| crystal | space group | system | method | DOS near EF (about ±0.2 eV) [states/eV per atom] | E_strain [meV per atom] | half-trace of the in-plane stress tensor (compression negative) [GPa] |
|---|---|---|---|---|---|---|
| hexagonal Sb2Te | P-3m1, no. 164 | +2% equibiaxial strain in (0001) | rev-vdW-DF2 | 0.064 | 5.438 | 1.382 |